{"compound": "NaFe3Al6Si6O21(BO3)3F", "space_group": "R3m", "method": "r2SCAN+U", "density-of-states mass of conduction electrons [mₑ]": 15, "effective density of states for electrons at T = 300 K [cm^-3]": 1.4e+21, "gap to the next-higher conduction band in the same spin channel [eV]": 0.08, "separation between the spin-up and spin-down conduction band minima [eV]": 0.08, "m*_DOS,h [mₑ]": 11, "VB effective density of states at 300 K [cm^-3]": 9.6e+20}
{"compound": "elpasolite Cs2KInF6", "space_group": "Fm-3m", "method": "DFT (r2SCAN)", "5p-projected electron count per In site in the occupied bands": 0.6, "barycentre of the filled part of the In 5p band referenced to the valence band edge Ev [eV]": -2.03, "2p-projected electron count per F site in the occupied bands": 5.7, "barycentre of the filled part of the F 2p band referenced to the valence band edge Ev [eV]": -0.68}
{"compound": "Zr2FePt3Si4", "space_group": "P-4m2", "method": "DFT (r2SCAN)", "ΔEf [eV per atom]": -0.90}
{"compound": "Na2UPuBr8", "space_group": "P2/m", "method": "r2SCAN+U shifted to the HSE06 gap", "theoretical absorption threshold measured from the band-gap energy [eV]": 0.02, "photon energy hν at the 10 per micron onset of direct absorption [eV]": 1.73, "direct absorption coefficient at 589 nm [per μm]": 0.0052, "photovoltaic efficiency limit of a 0.5 μm film from direct optical transitions [%]": 5.4}
{"compound": "Sc5Mg2Ni2Au", "space_group": "P4/mbm", "method": "DFT (r2SCAN)", "plasma energy ħω_p [eV]": 2.78, "rms band velocity at the Fermi level [×10⁵ m/s]": 3.07, "electrical resistivity times electron MFP [×10⁻¹⁶ Ω m²]": 22.3, "lowest Drude plasma frequency [eV]": 2.24, "plasma frequency along the direction where it is highest [eV]": 3.63, "ρλ along the most favorable axis [×10⁻¹⁶ Ω m²]": 15.4}
{"compound": "Mn2Fe4GeSi", "space_group": "R-3m", "method": "DFT (r2SCAN)", "ΔEf [eV per atom]": -0.08}
{"compound": "Tl2SiTe3", "space_group": "P-1", "method": "r2SCAN+rVV10", "5p-projected electron count per Te site in the occupied bands": 4.3, "barycentre of the filled part of the Te 5p band referenced to the valence band edge Ev [eV]": -2.11}
{"compound": "Rb2AuVSe4", "space_group": "Fddd", "method": "r2SCAN+rVV10", "mean atomic volume [A^3/atom]": 29.7}
{"compound": "Rb3Na(TeO3)2", "space_group": "P-3m1", "method": "r2SCAN + SOC", "spin-splitting energy ΔE (VB) [meV]": 0.00, "spin-splitting parameter α of the valence band [eV Å]": 0.00, "spin-splitting energy ΔE (CB) [meV]": 0.00, "conduction-band spin-splitting coefficient α [eV Å]": 0.00}
{"compound": "Bi4V2O11", "space_group": "Cm", "method": "DFT (r2SCAN)", "single-crystal elastic constant C46 [GPa]": -9.9}
{"compound": "K2MgBr3F", "space_group": "Immm", "method": "r2SCAN+rVV10", "theoretical band-gap energy [eV]": 4.76}
{"compound": "Ag2AuSbSe4", "space_group": "I-4", "method": "r2SCAN+rVV10", "theoretical band-gap energy [eV]": 0.00}